First-principles data

Task: estimate the G0W0@ωB97X-D3(BJ)//ωB97X-D3(BJ) result for gaseous Ir(Me-amd)(CO)2 (name: dicarbonyl(N,N'-dimethylacetamidinato)iridium) (remark: not checked against measurements).
Answer: BE of occupied level 25 (levels counted from the highest, degeneracies grouped) 29.5 eV and BE of occupied level 26 (levels counted from the highest, degeneracies grouped) 34.1 eV

Q: What does G0W0@ωB97X-D3(BJ)//ωB97X-D3(BJ) give for gaseous Mn(EtCp)(OH) (name: (ethylcyclopentadienyl)(hydroxo)manganese) (remark: not checked against measurements)?
A: The BE of occupied level 25 (levels counted from the highest, degeneracies grouped) is 15.2 eV, the BE of occupied level 26 (levels counted from the highest, degeneracies grouped) is 15.5 eV, the BE of occupied level 27 (levels counted from the highest, degeneracies grouped) is 15.5 eV, the BE of occupied level 28 (levels counted from the highest, degeneracies grouped) is 15.6 eV, the BE of occupied level 29 (levels counted from the highest, degeneracies grouped) is 16.8 eV and the BE of occupied level 30 (levels counted from the highest, degeneracies grouped) is 17.7 eV.